Simulation summary

When the ligand transfer F* + B(CH3)3 → CH3* + BF(CH3)2, which hands CH3 to a top In atom (originally bonded to 6 F) on InF3(01-12) (1.17 nm² cell) is calculated with HSE06-D3(BJ)//r²SCAN+rVV10 (remark: r2SCAN+rVV10 missed its lab check on barriers; a more strongly bound state lies off this path), the overall barrier (largest rise from any state to a later one, desorption included) is 0.65 eV.
We ran HSE06 on r²SCAN geometries on I-doped cubic ZnS (F-43m) with 3.12% of the S sites substituted (8.0×10²⁰ cm⁻³) (periodically repeated neutral dopants, lattice constants fixed at the undoped r2SCAN values, no SOC) (remark: this method missed its lab check) and found that its calculated change in the band gap (undoped host with as many electrons in jellium) is -0.094 eV.